Relaxed structures from a DFT study of Al substituting for Si at the coincidence interface of Si-terminated NiSi2(111) with N-terminated TiN(111)

They can include metastable forms and reference structures, such as a clean host or a free molecule. Learned potentials proposed many of the starting structures, and made any amorphous part.

A periodic cell (AlN48Ni36Si71Ti36), relaxed in r2SCAN with the first 45 atoms held:
192
Lattice="9.52 3.2978 0 -7.616 6.5957 0 -0.0159 -0.3525 24.9285" pbc="T T T"
Ti 0.306 1.656 19.233
Ti 2.287 3.661 19.218
Ti -0.454 4.377 19.205
Ti -3.348 4.911 19.335
Ti -6.318 5.461 19.349
Ti 3.211 0.944 19.36
Ti -2.504 2.222 19.355
Ti 8.033 2.756 19.421
Ti 5.094 3.204 19.421
Ti 4.212 5.913 19.357
Ti 1.45 6.527 19.365
Ti -1.447 7.036 19.392
N 1.895 2.041 20.399
N -0.888 2.814 20.391
N 1.159 4.834 20.39
N 4.813 1.485 20.456
N 6.697 3.858 20.46
N -1.688 5.34 20.525
N 0.177 7.631 20.457
N 0.099 0.089 20.561
N -3.789 3.319 20.61
N 3.753 4.257 20.557
N -4.71 5.871 20.609
N 3.059 7.093 20.62
Si -4.98 4.329 21.495
Si 1.004 1.163 21.707
Si -1.187 4.036 21.697
Si 2.369 4.491 21.696
Si 6.536 4.207 22.139
Si 0.58 7.601 22.135
Si -3.011 7.752 22.138
Ni -3.132 3.182 22.677
Ni -4.908 6.486 22.681
Ni 2.627 6.594 22.68
Ni 0.74 3.223 22.897
Ni 8.427 3.162 22.915
Ni 4.562 3.312 22.918
Ni -1.251 6.493 22.939
Si -1.142 2.089 23.432
Si 2.664 2.154 23.442
Si 0.696 5.419 23.445
Si 6.453 2.124 23.494
Si -3.08 5.336 23.52
Si 4.481 5.473 23.521
Si 2.723 8.744 23.526
Si -3.083 3.556 0.058
Si -4.922 6.837 0.062
Si 2.669 6.906 0.061
Si 0.766 3.562 0.18
Si 4.54 3.612 0.197
Si 8.428 3.573 0.195
Si -1.168 6.814 0.211
Ni 2.679 2.417 0.916
Ni -1.181 2.481 0.905
Ni 6.471 2.467 0.905
Ni 0.794 5.789 0.91
Ni -3.072 5.721 0.968
Ni 4.548 5.804 0.956
Ni 2.704 9.068 0.962
Si 0.749 1.38 1.673
Si 2.665 4.645 1.661
Si -4.959 4.665 1.74
Si -1.13 4.666 1.67
Si 6.457 4.673 1.673
Si -3.042 7.936 1.693
Si 0.775 7.971 1.679
Si -1.152 2.465 3.239
Si 0.774 5.754 3.239
Si 2.677 2.439 3.25
Si 6.478 2.454 3.252
Si -3.068 5.74 3.278
Si 4.576 5.775 3.263
Si 2.67 9.061 3.269
Ni 0.744 1.378 4
Ni 2.681 4.636 3.977
Ni -1.13 4.661 3.993
Ni 6.482 4.655 3.996
Ni -3.036 7.936 4.032
Ni 0.763 7.946 4.005
Ni -4.971 4.661 4.067
Si -3.035 3.552 4.776
Si 0.762 3.56 4.788
Si 4.602 3.562 4.784
Si 8.379 3.561 4.792
Si -1.13 6.827 4.817
Si 2.655 6.83 4.804
Si -4.99 6.876 4.814
Si 2.702 4.64 6.325
Si 0.66 1.417 6.449
Si -1.133 4.584 6.41
Si -5.001 4.671 6.38
Si 6.554 4.688 6.415
Si -3.049 7.947 6.372
Si 0.75 7.902 6.354
Ni -3.102 3.595 7.02
Ni 0.824 3.613 7.049
Ni 8.367 3.462 7.052
Ni 4.618 3.553 7.059
Ni -1.144 6.816 7.118
Ni 2.649 6.798 7.103
Ni -5.01 6.886 7.1
Si -3.087 5.79 7.835
Si 6.467 2.434 7.901
Si 2.699 2.511 7.88
Si 4.571 5.723 7.883
Si 2.634 8.993 7.896
Si 0.738 5.73 7.972
Ni -1.102 2.439 8.336
Si -2.998 3.623 9.275
Si 8.338 3.521 9.393
Si 0.784 3.566 9.395
Si 4.627 3.561 9.53
Si 2.569 6.684 9.53
Si -1.178 6.859 9.532
Si -5.127 6.974 9.483
Ni 2.752 2.537 10.128
Ni -3.141 5.902 10.076
Ni 0.485 1.491 10.216
Ni 6.509 2.416 10.153
Ni 4.666 5.75 10.155
Ni 2.552 8.881 10.181
Ni 0.602 5.665 10.258
Si -4.904 4.654 10.512
Si -1.399 2.601 10.73
Si 4.59 1.499 11.215
Si -1.429 4.978 11.344
Si 0.536 7.771 11.267
Si 6.498 4.266 11.412
Al 2.279 3.837 12.068
Si 0.426 1.585 12.34
Si -6.225 5.455 12.334
Si 4.312 6.02 12.306
N 4.779 1.561 13.001
N -1.771 5.336 13.047
N 0.199 7.67 13.036
N 6.696 3.842 13.127
N 3.807 4.478 13.097
N 3.079 7.139 13.112
N 0.228 -0.017 13.156
N 1.889 2.192 13.165
N -0.767 2.552 13.242
N 1.112 4.842 13.218
N -3.83 3.191 13.273
N -4.803 5.961 13.254
Ti -0.198 5.975 14.147
Ti -3.101 6.499 14.133
Ti 6.415 2.092 14.179
Ti -2.157 3.713 14.218
Ti 3.606 2.658 14.299
Ti -1.27 0.988 14.371
Ti 0.698 3.298 14.422
Ti 5.472 4.816 14.402
Ti 2.587 5.474 14.444
Ti 1.617 8.186 14.392
Ti 1.729 0.535 14.518
Ti -4.944 4.354 14.515
N -0.571 4.355 15.54
N -1.495 7.069 15.469
N 3.324 1.025 15.572
N 0.381 1.58 15.63
N -2.474 2.115 15.585
N 7.985 2.667 15.579
N 5.157 3.185 15.565
N 2.326 3.781 15.597
N -3.356 4.88 15.564
N 1.328 6.561 15.583
N -6.276 5.445 15.657
N 4.198 5.971 15.655
Ti 4.842 1.562 16.811
Ti 2.009 2.135 16.833
Ti -0.881 2.665 16.817
Ti 6.723 3.756 16.849
Ti 1.036 4.917 16.806
Ti -1.824 5.437 16.752
Ti 0.102 7.642 16.83
Ti 0.085 -0.079 16.869
Ti -3.734 3.211 16.852
Ti 3.898 4.337 16.853
Ti -4.634 5.975 16.851
Ti 2.947 7.11 16.888
N 0.714 3.238 17.989
N -2.138 3.812 18.037
N 1.662 0.473 18.061
N -1.248 1.04 18.077
N 6.429 2.123 18.135
N 3.608 2.625 18.075
N -4.982 4.335 18.106
N 5.469 4.854 18.111
N 2.643 5.425 18.062
N -0.207 6.023 18.057
N -3.052 6.526 18.089
N 1.653 8.195 18.115

A periodic cell (AlN48Ni36Si71Ti36), relaxed in r2SCAN with the first 45 atoms held:
192
Lattice="9.52 3.2978 0 -7.616 6.5957 0 -0.0159 -0.3525 24.9285" pbc="T T T"
Ti 0.306 1.656 19.233
Ti 2.287 3.661 19.218
Ti -0.454 4.377 19.205
Ti -3.348 4.911 19.335
Ti -6.318 5.461 19.349
Ti 3.211 0.944 19.36
Ti -2.504 2.222 19.355
Ti 8.033 2.756 19.421
Ti 5.094 3.204 19.421
Ti 4.212 5.913 19.357
Ti 1.45 6.527 19.365
Ti -1.447 7.036 19.392
N 1.895 2.041 20.399
N -0.888 2.814 20.391
N 1.159 4.834 20.39
N 4.813 1.485 20.456
N 6.697 3.858 20.46
N -1.688 5.34 20.525
N 0.177 7.631 20.457
N 0.099 0.089 20.561
N -3.789 3.319 20.61
N 3.753 4.257 20.557
N -4.71 5.871 20.609
N 3.059 7.093 20.62
Si -4.98 4.329 21.495
Si 1.004 1.163 21.707
Si -1.187 4.036 21.697
Si 2.369 4.491 21.696
Si 6.536 4.207 22.139
Si 0.58 7.601 22.135
Si -3.011 7.752 22.138
Ni -3.132 3.182 22.677
Ni -4.908 6.486 22.681
Ni 2.627 6.594 22.68
Ni 0.74 3.223 22.897
Ni 8.427 3.162 22.915
Ni 4.562 3.312 22.918
Ni -1.251 6.493 22.939
Si -1.142 2.089 23.432
Si 2.664 2.154 23.442
Si 0.696 5.419 23.445
Si 6.453 2.124 23.494
Si -3.08 5.336 23.52
Si 4.481 5.473 23.521
Si 2.723 8.744 23.526
Si -3.088 3.566 0.056
Si -4.929 6.848 0.058
Si 2.664 6.915 0.059
Si 0.759 3.573 0.179
Si 4.535 3.626 0.196
Si 8.421 3.582 0.193
Si -1.177 6.824 0.209
Ni 2.674 2.431 0.91
Ni -1.188 2.491 0.902
Ni 6.463 2.476 0.901
Ni 0.787 5.8 0.905
Ni -3.083 5.734 0.964
Ni 4.541 5.822 0.956
Ni 2.696 9.079 0.956
Si 0.745 1.392 1.664
Si -4.968 4.684 1.744
Si -1.14 4.68 1.661
Si 2.658 4.66 1.653
Si 6.448 4.684 1.664
Si -3.053 7.949 1.691
Si 0.768 7.983 1.671
Si -1.164 2.483 3.231
Si 2.667 2.461 3.242
Si 6.462 2.471 3.245
Si 0.761 5.774 3.23
Si -3.084 5.764 3.273
Si 4.563 5.804 3.261
Si 2.657 9.082 3.261
Ni 0.737 1.398 3.984
Ni -1.147 4.684 3.978
Ni 2.671 4.662 3.964
Ni 6.466 4.672 3.982
Ni -3.053 7.959 4.032
Ni 0.749 7.965 3.993
Ni -4.986 4.698 4.078
Si -3.051 3.57 4.754
Si 0.749 3.582 4.761
Si 4.585 3.584 4.78
Si 8.367 3.583 4.768
Si -5.006 6.911 4.838
Si -1.147 6.851 4.803
Si 2.641 6.855 4.795
Si 2.678 4.67 6.311
Si 0.735 7.932 6.339
Si 0.652 1.444 6.433
Si -1.165 4.616 6.383
Si -5.021 4.72 6.391
Si 6.529 4.707 6.393
Si -3.071 7.979 6.374
Ni 8.355 3.494 7.02
Ni -3.127 3.61 6.989
Ni 0.791 3.642 7.008
Ni 4.59 3.579 7.056
Ni -1.164 6.847 7.103
Ni 2.631 6.83 7.09
Ni -5.021 6.945 7.146
Si -3.099 5.802 7.794
Si 6.454 2.467 7.868
Si 2.661 2.568 7.915
Si 0.714 5.771 7.936
Si 4.55 5.752 7.866
Si 2.621 9.032 7.9
Ni -1.148 2.465 8.304
Si -3.046 3.642 9.248
Si 0.626 3.633 9.316
Si 8.335 3.571 9.35
Si 4.628 3.59 9.518
Si 2.531 6.743 9.503
Si -1.235 6.902 9.534
Si -5.111 7.149 9.583
Ni -3.188 5.883 10.012
Ni 6.532 2.465 10.103
Ni 4.616 5.776 10.137
Ni 0.456 1.558 10.199
Ni 2.618 2.85 10.175
Ni 0.558 5.713 10.221
Ni 2.528 8.942 10.181
Si -4.956 4.683 10.472
Si -1.448 2.633 10.725
Al 4.544 1.511 11.229
Si -1.476 5.008 11.317
Si 0.508 7.801 11.255
Si 6.485 4.263 11.415
Si 2.313 3.777 12.212
Si 0.414 1.592 12.324
Si -6.217 5.457 12.332
Si 4.303 6.022 12.287
N -1.774 5.337 13.037
N 0.202 7.672 13.029
N 4.781 1.572 13.107
N 1.906 2.217 13.148
N 6.694 3.838 13.13
N 3.775 4.449 13.081
N 3.078 7.136 13.107
N 0.243 -0.004 13.151
N -0.763 2.551 13.24
N 1.162 4.789 13.159
N -3.841 3.171 13.267
N -4.795 5.962 13.254
Ti -0.182 5.961 14.134
Ti -3.088 6.487 14.132
Ti 6.427 2.076 14.179
Ti -2.156 3.704 14.211
Ti -1.267 0.984 14.371
Ti 3.623 2.64 14.364
Ti 0.687 3.279 14.448
Ti 5.474 4.809 14.409
Ti 1.626 8.18 14.389
Ti 1.733 0.528 14.528
Ti -4.944 4.346 14.513
Ti 2.593 5.478 14.458
N -0.572 4.354 15.532
N -1.484 7.058 15.466
N 3.328 1.013 15.593
N 0.382 1.576 15.631
N -2.475 2.111 15.583
N 7.988 2.663 15.577
N 5.168 3.181 15.586
N 2.327 3.778 15.607
N -3.354 4.876 15.56
N 1.327 6.557 15.578
N -6.272 5.444 15.653
N 4.2 5.966 15.657
Ti -1.819 5.429 16.748
Ti 4.849 1.556 16.821
Ti 2.008 2.13 16.846
Ti -0.881 2.665 16.814
Ti -3.735 3.208 16.849
Ti 1.037 4.912 16.804
Ti 0.109 7.637 16.827
Ti 0.087 -0.078 16.866
Ti 6.724 3.757 16.858
Ti 3.897 4.339 16.864
Ti -4.633 5.97 16.854
Ti 2.944 7.107 16.88
N 0.711 3.239 17.991
N -2.139 3.809 18.037
N 1.663 0.47 18.063
N -1.246 1.039 18.078
N 6.434 2.12 18.137
N 3.61 2.622 18.079
N -4.984 4.331 18.106
N 5.47 4.853 18.114
N 2.641 5.427 18.064
N -0.206 6.021 18.056
N -3.048 6.52 18.091
N 1.655 8.194 18.114

A periodic cell (AlN48Ni36Si71Ti36), relaxed in r2SCAN with the first 45 atoms held:
192
Lattice="9.52 3.2978 0 -7.616 6.5957 0 -0.0159 -0.3525 24.9285" pbc="T T T"
Ti 0.306 1.656 19.233
Ti 2.287 3.661 19.218
Ti -0.454 4.377 19.205
Ti -3.348 4.911 19.335
Ti -6.318 5.461 19.349
Ti 3.211 0.944 19.36
Ti -2.504 2.222 19.355
Ti 8.033 2.756 19.421
Ti 5.094 3.204 19.421
Ti 4.212 5.913 19.357
Ti 1.45 6.527 19.365
Ti -1.447 7.036 19.392
N 1.895 2.041 20.399
N -0.888 2.814 20.391
N 1.159 4.834 20.39
N 4.813 1.485 20.456
N 6.697 3.858 20.46
N -1.688 5.34 20.525
N 0.177 7.631 20.457
N 0.099 0.089 20.561
N -3.789 3.319 20.61
N 3.753 4.257 20.557
N -4.71 5.871 20.609
N 3.059 7.093 20.62
Si -4.98 4.329 21.495
Si 1.004 1.163 21.707
Si -1.187 4.036 21.697
Si 2.369 4.491 21.696
Si 6.536 4.207 22.139
Si 0.58 7.601 22.135
Si -3.011 7.752 22.138
Ni -3.132 3.182 22.677
Ni -4.908 6.486 22.681
Ni 2.627 6.594 22.68
Ni 0.74 3.223 22.897
Ni 8.427 3.162 22.915
Ni 4.562 3.312 22.918
Ni -1.251 6.493 22.939
Si -1.142 2.089 23.432
Si 2.664 2.154 23.442
Si 0.696 5.419 23.445
Si 6.453 2.124 23.494
Si -3.08 5.336 23.52
Si 4.481 5.473 23.521
Si 2.723 8.744 23.526
Si -3.084 3.567 0.056
Si -4.925 6.848 0.059
Si 2.668 6.915 0.06
Si 0.763 3.575 0.179
Si 4.539 3.627 0.197
Si 8.427 3.583 0.193
Si -1.173 6.828 0.21
Ni 2.677 2.432 0.911
Ni -1.184 2.493 0.903
Ni 6.47 2.482 0.903
Ni 0.789 5.804 0.904
Ni -3.076 5.735 0.964
Ni 4.548 5.821 0.958
Ni 2.703 9.077 0.958
Si 0.748 1.39 1.665
Si -4.961 4.683 1.745
Si -1.134 4.681 1.663
Si 2.661 4.663 1.651
Si 6.455 4.687 1.675
Si -3.045 7.951 1.686
Si 0.774 7.986 1.676
Si -1.155 2.484 3.235
Si 2.672 2.463 3.243
Si 6.474 2.48 3.249
Si 0.768 5.781 3.23
Si -3.072 5.765 3.273
Si 4.574 5.805 3.265
Si 2.667 9.08 3.264
Ni 0.742 1.393 3.986
Ni -1.135 4.686 3.981
Ni 2.674 4.666 3.959
Ni 6.478 4.681 4.002
Ni -3.04 7.963 4.021
Ni 0.758 7.97 4.003
Ni -4.972 4.696 4.079
Si -3.037 3.58 4.774
Si 0.759 3.579 4.761
Si 4.589 3.589 4.772
Si 8.375 3.586 4.789
Si -4.99 6.914 4.826
Si -1.137 6.853 4.806
Si 2.652 6.857 4.797
Si 2.686 4.676 6.306
Si 0.659 1.433 6.432
Si -1.141 4.62 6.387
Si -5 4.724 6.392
Si 6.552 4.723 6.419
Si 0.75 7.934 6.352
Si -3.049 7.986 6.36
Ni -3.103 3.634 7.016
Ni 0.81 3.625 7.007
Ni 4.595 3.592 7.042
Ni 8.365 3.486 7.053
Ni -1.147 6.847 7.105
Ni 2.648 6.833 7.095
Ni -4.996 6.953 7.121
Si -3.085 5.832 7.836
Si 6.451 2.472 7.867
Si 2.684 2.568 7.925
Si 0.74 5.757 7.927
Si 4.565 5.764 7.871
Si 2.648 9.035 7.881
Ni -1.136 2.447 8.32
Si 0.69 3.589 9.315
Si -3.003 3.67 9.27
Si 8.333 3.507 9.415
Si 4.592 3.626 9.479
Si 2.55 6.749 9.535
Si -1.174 6.905 9.534
Si -5.083 7.115 9.54
Ni 6.434 2.481 10.098
Ni 4.657 5.791 10.141
Ni -3.142 5.955 10.072
Ni 2.638 8.966 10.142
Ni 0.463 1.534 10.2
Ni 2.676 2.752 10.218
Ni 0.586 5.657 10.183
Si -4.887 4.693 10.491
Si -1.42 2.63 10.728
Si 4.582 1.541 11.2
Si -1.431 5.012 11.322
Al 0.575 7.852 11.273
Si 6.487 4.283 11.411
Si 2.305 3.781 12.209
Si 0.412 1.593 12.325
Si -6.214 5.465 12.322
Si 4.299 6.025 12.283
N 4.765 1.569 12.996
N -1.765 5.329 13.039
N 0.234 -0.008 13.146
N 1.9 2.221 13.148
N 6.688 3.839 13.124
N 3.767 4.453 13.071
N 3.072 7.14 13.096
N 0.182 7.658 13.121
N -0.766 2.549 13.244
N 1.156 4.789 13.161
N -3.846 3.174 13.266
N -4.8 5.963 13.254
Ti -0.187 5.961 14.123
Ti -3.09 6.496 14.133
Ti 6.418 2.079 14.17
Ti -2.163 3.708 14.211
Ti 3.62 2.635 14.345
Ti -1.278 0.982 14.369
Ti 5.468 4.814 14.409
Ti 1.626 8.184 14.4
Ti 1.73 0.526 14.524
Ti 0.685 3.271 14.455
Ti -4.943 4.353 14.506
Ti 2.593 5.475 14.459
N -0.572 4.356 15.534
N -1.489 7.059 15.463
N 3.329 1.014 15.583
N 0.379 1.575 15.631
N -2.477 2.111 15.582
N 7.985 2.665 15.581
N 5.164 3.179 15.576
N 2.328 3.777 15.604
N -3.355 4.874 15.558
N 1.328 6.556 15.583
N -6.274 5.443 15.654
N 4.198 5.969 15.655
Ti -1.821 5.428 16.746
Ti 4.844 1.559 16.823
Ti 2.013 2.13 16.838
Ti -0.884 2.663 16.816
Ti -3.737 3.206 16.846
Ti 1.037 4.912 16.809
Ti -4.633 5.972 16.846
Ti 0.102 7.636 16.821
Ti 0.087 -0.074 16.869
Ti 6.721 3.755 16.856
Ti 3.895 4.334 16.858
Ti 2.95 7.107 16.886
N 0.712 3.236 17.989
N -2.14 3.809 18.036
N 1.663 0.471 18.063
N -1.248 1.037 18.079
N 6.431 2.12 18.137
N 3.61 2.622 18.079
N -4.981 4.333 18.106
N 5.469 4.854 18.113
N 2.641 5.426 18.062
N -0.207 6.02 18.056
N -3.048 6.522 18.089
N 1.654 8.195 18.113

A periodic cell (AlN48Ni36Si71Ti36), relaxed in r2SCAN with the first 45 atoms held:
192
Lattice="9.52 3.2978 0 -7.616 6.5957 0 -0.0159 -0.3525 24.9285" pbc="T T T"
Ti 0.306 1.656 19.233
Ti 2.287 3.661 19.218
Ti -0.454 4.377 19.205
Ti -3.348 4.911 19.335
Ti -6.318 5.461 19.349
Ti 3.211 0.944 19.36
Ti -2.504 2.222 19.355
Ti 8.033 2.756 19.421
Ti 5.094 3.204 19.421
Ti 4.212 5.913 19.357
Ti 1.45 6.527 19.365
Ti -1.447 7.036 19.392
N 1.895 2.041 20.399
N -0.888 2.814 20.391
N 1.159 4.834 20.39
N 4.813 1.485 20.456
N 6.697 3.858 20.46
N -1.688 5.34 20.525
N 0.177 7.631 20.457
N 0.099 0.089 20.561
N -3.789 3.319 20.61
N 3.753 4.257 20.557
N -4.71 5.871 20.609
N 3.059 7.093 20.62
Si -4.98 4.329 21.495
Si 1.004 1.163 21.707
Si -1.187 4.036 21.697
Si 2.369 4.491 21.696
Si 6.536 4.207 22.139
Si 0.58 7.601 22.135
Si -3.011 7.752 22.138
Ni -3.132 3.182 22.677
Ni -4.908 6.486 22.681
Ni 2.627 6.594 22.68
Ni 0.74 3.223 22.897
Ni 8.427 3.162 22.915
Ni 4.562 3.312 22.918
Ni -1.251 6.493 22.939
Si -1.142 2.089 23.432
Si 2.664 2.154 23.442
Si 0.696 5.419 23.445
Si 6.453 2.124 23.494
Si -3.08 5.336 23.52
Si 4.481 5.473 23.521
Si 2.723 8.744 23.526
Si -3.092 3.57 0.058
Si -4.931 6.851 0.061
Si 2.661 6.919 0.062
Si 0.753 3.579 0.181
Si 4.53 3.631 0.198
Si 8.416 3.588 0.194
Si -1.18 6.832 0.212
Ni 2.667 2.436 0.914
Ni -1.193 2.497 0.906
Ni 6.459 2.486 0.905
Ni 0.782 5.806 0.908
Ni -3.083 5.739 0.968
Ni 4.539 5.826 0.96
Ni 2.692 9.085 0.957
Si 0.737 1.397 1.672
Si -4.973 4.69 1.744
Si -1.142 4.684 1.671
Si 2.653 4.666 1.657
Si 6.444 4.692 1.679
Si -3.056 7.956 1.692
Si 0.762 7.991 1.675
Si -1.174 2.492 3.241
Si 2.656 2.471 3.248
Si 0.753 5.783 3.237
Si 6.454 2.486 3.253
Si -3.087 5.771 3.279
Si 4.558 5.814 3.268
Si 2.647 9.091 3.264
Ni 0.724 1.406 3.996
Ni -1.15 4.689 3.994
Ni 2.663 4.672 3.968
Ni 6.458 4.687 4.009
Ni -3.061 7.969 4.029
Ni 0.739 7.977 3.997
Ni -4.994 4.708 4.075
Si -3.061 3.59 4.774
Si 0.746 3.591 4.779
Si 4.574 3.594 4.791
Si 8.356 3.592 4.789
Si -5.012 6.92 4.835
Si -1.156 6.86 4.81
Si 2.633 6.868 4.798
Si 2.674 4.685 6.317
Si 0.72 7.946 6.343
Si 0.631 1.456 6.446
Si -1.169 4.615 6.411
Si -5.037 4.738 6.39
Si 6.526 4.741 6.431
Si -3.082 7.992 6.369
Ni -3.152 3.654 7.014
Ni 0.8 3.653 7.033
Ni 8.336 3.497 7.052
Ni 4.579 3.592 7.07
Ni 2.619 6.85 7.094
Ni -1.176 6.857 7.108
Ni -5.033 6.957 7.135
Si -3.116 5.839 7.835
Si 6.427 2.474 7.89
Si 2.657 2.573 7.948
Si 0.711 5.785 7.941
Si 4.535 5.771 7.873
Si 2.61 9.047 7.909
Ni -1.183 2.505 8.261
Si 0.673 3.65 9.348
Si -3.038 3.669 9.277
Si 8.273 3.541 9.385
Si 4.571 3.609 9.521
Si 2.533 6.756 9.513
Si -1.227 6.907 9.514
Si -5.12 7.087 9.543
Ni 0.436 1.539 10.013
Ni 6.447 2.457 10.145
Ni 4.621 5.794 10.142
Ni -3.179 5.948 10.076
Ni 2.643 2.714 10.248
Ni 0.551 5.733 10.224
Ni 2.524 8.954 10.197
Si -4.947 4.7 10.505
Si -1.423 2.638 10.698
Si 4.56 1.526 11.216
Si -1.459 5.012 11.324
Si 0.501 7.816 11.254
Si 6.481 4.298 11.412
Al 0.444 1.563 12.222
Si 2.319 3.759 12.236
Si 4.301 6.022 12.294
Si -6.231 5.442 12.359
N 4.774 1.562 13.002
N -1.771 5.338 13.038
N 0.196 7.663 13.025
N 6.694 3.841 13.117
N 3.781 4.45 13.08
N 3.078 7.119 13.116
N 0.228 -0.072 13.188
N 1.96 2.234 13.192
N 1.165 4.788 13.155
N -0.799 2.582 13.262
N -3.841 3.172 13.269
N -4.797 5.952 13.261
Ti -0.185 5.955 14.135
Ti -3.09 6.494 14.133
Ti 6.43 2.079 14.172
Ti -2.153 3.708 14.208
Ti -1.249 0.985 14.336
Ti 3.631 2.632 14.351
Ti 0.672 3.26 14.42
Ti 5.481 4.808 14.408
Ti 1.617 8.175 14.388
Ti 1.731 0.538 14.505
Ti -4.941 4.348 14.518
Ti 2.593 5.47 14.461
N -0.569 4.352 15.532
N -1.486 7.059 15.459
N 3.328 1.013 15.583
N 0.383 1.574 15.624
N -2.471 2.109 15.578
N 7.989 2.665 15.568
N 5.173 3.182 15.581
N 2.328 3.776 15.608
N -3.356 4.875 15.565
N 1.328 6.549 15.581
N -6.272 5.441 15.656
N 4.202 5.964 15.659
Ti -1.822 5.432 16.745
Ti 4.851 1.559 16.818
Ti 2.012 2.132 16.836
Ti -0.881 2.665 16.809
Ti 1.036 4.911 16.806
Ti 0.107 7.632 16.821
Ti 0.086 -0.079 16.86
Ti -3.738 3.209 16.855
Ti 6.728 3.751 16.852
Ti 3.905 4.335 16.864
Ti -4.63 5.975 16.854
Ti 2.946 7.099 16.884
N 0.712 3.235 17.989
N -2.138 3.81 18.035
N 1.66 0.471 18.061
N -1.244 1.038 18.076
N 6.436 2.12 18.136
N 3.611 2.621 18.078
N -4.984 4.333 18.105
N 5.474 4.852 18.112
N 2.642 5.422 18.062
N -0.205 6.019 18.055
N -3.048 6.522 18.09
N 1.654 8.194 18.111
